Simulation summary

[HSE06 ΔSCF on r2SCAN geometries] tetragonal hafnium(IV) silicate (space group I41/amd, #141), oxygen monovacancy, charge 0, atom: Hf with 7 O at 2.10 to 2.25 Å, 2.1 Å from the defect (remark: such values missed their lab check, which had only other elements; the frozen core may make Hf's shifts 10 to 20% too large): E_B(Hf 4f) − E_B(Hf 4f, perfect crystal) = -0.06 eV